When He_i migration in NTi2 in #136 (at the top of the highest barrier on the 3D diffusion pathway, 4 Ti and 3 N neighboring He) is calculated with r2SCAN meta-GGA, the q_Bader(He) is -0.15 e and the volume of the He atom's Bader basin is 3.8 Å^3.

When He_i migration in Ta in #229 (at the highest-energy saddle point for 3D diffusion, He coordinated by 3 Ta) is calculated with r2SCAN meta-GGA, the q_Bader(He) is -0.22 e and the volume of the He atom's Bader basin is 3.9 Å^3.